Within LAK on r2SCAN geometries, an In atom (bonded to 5 O and 1 H; to 6 O without the defect; 1.96 Å from the defect) at an O vacancy holding one H (charge -1; as H on metal; the missing O was bonded to 3 In; nearest metals In at 1.4 Å, In at 1.9 Å, In at 2.3 Å, In at 3.1 Å and In at 3.8 Å) in In2O3 (amorphous) (remark: such values missed their lab check, which had only other elements; a learned potential made the glass; metals trap two of the electrons, and in HSE06 such forms are almost never as stable as charge +1) is found to have a quadrupole coupling C_Q of ¹¹⁵In of 290 MHz. An In atom (bonded to 6 O; 2.22 Å from the defect) at an O vacancy (charge +2; the missing O was bonded to 4 In; nearest metals In at 2.1 Å, In at 2.2 Å, In at 2.6 Å, In at 2.9 Å and In at 3.5 Å) in amorphous mixed oxide of indium, gallium and zinc in the atomic proportions 2:1:1 was studied in LAK on r2SCAN geometries (remark: such values missed their lab check, which had only other elements; a learned potential made the glass), where its quadrupole coupling C_Q of ¹¹⁵In equals 235 MHz. An In atom (bonded to 5 O at 2.05 to 2.22 Å) (the higher in coupling of 2 such) in underdense amorphous InGaZnO4 of density 5.53 g/cm³ (defect-free, quenched sample 1) was studied in r2SCAN meta-GGA (remark: such values missed their lab check, which had only other elements; a learned potential made the glass), where its quadrupole coupling C_Q of ¹¹⁵In equals 163 MHz and its field-gradient asymmetry η equals 0.53. Within r2SCAN meta-GGA, an In atom (bonded to 4 O and 1 H; to 5 O without the defect; 1.90 Å from the defect) at an O vacancy holding one H (charge +1; as H on metal; the missing O was bonded to 2 In and 2 Zn; nearest metals Zn at 1.9 Å, In at 2.1 Å, In at 2.5 Å, Zn at 3.0 Å and Ga at 3.4 Å) in amorphous mixed oxide of indium, gallium and zinc in the atomic proportions 1:1:2 (remark: such values missed their lab check, which had only other elements; a learned potential made the glass) is found to have a quadrupole coupling C_Q of ¹¹⁵In of 152 MHz and a field-gradient asymmetry η of 0.73. Within r2SCAN meta-GGA, an In atom (bonded to 5 O at 2.06 to 2.23 Å) in amorphous mixed oxide of indium, gallium and zinc in the atomic proportions 1:3:2 (defect-free, quenched sample 3) (remark: such values missed their lab check, which had only other elements; a learned potential made the glass; the sign means little, as η is near 1) is found to have a quadrupole coupling C_Q of ¹¹⁵In of -258 MHz and a field-gradient asymmetry η of 0.98. An In atom (neighbours O at 2.12, 2.14, 2.16, 2.18 and 2.63 Å; H at 1.92 Å; nearest metal Ga at 3.11 Å; 1.92 Å from the defect) at interstitial H (charge -1; as H on metal; nearest metals In at 1.9 Å, In at 2.0 Å, Ga at 2.8 Å, Ga at 3.0 Å and In at 3.1 Å) in amorphous mixed oxide of indium, gallium and zinc in the atomic proportions 10:1:1 was studied in HSE06 on r2SCAN geometries (remark: such values missed their lab check, which had only other elements; a learned potential made the glass; usually not the lowest form at this charge), where its quadrupole coupling C_Q of ¹¹⁵In equals -188 MHz and its field-gradient asymmetry η equals 0.52. Within r2SCAN with semicore states, an In atom (bonded to 6 O at 2.07 to 2.59 Å) in amorphous mixed oxide of indium, gallium and zinc in the atomic proportions 2:2:1 (defect-free, quenched sample 2) (remark: such values missed their lab check, which had only other elements; a learned potential made the glass) is found to have a quadrupole coupling C_Q of ¹¹⁵In of 286 MHz. An In atom (bonded to 5 O; 2.79 Å from the defect) at an O vacancy holding two H (charge +2; as one H on metal and a hydroxyl; the missing O was bonded to 1 In, 1 Ga and 1 Zn; nearest metals Zn at 1.7 Å, Ga at 2.0 Å, In at 2.8 Å, Zn at 3.3 Å and Zn at 3.3 Å) in amorphous In-Ga-Zn oxide (In:Ga:Zn = 5:1:6) was studied in LAK on r2SCAN geometries (remark: such values missed their lab check, which had only other elements; a learned potential made the glass), where its quadrupole coupling C_Q of ¹¹⁵In equals 237 MHz.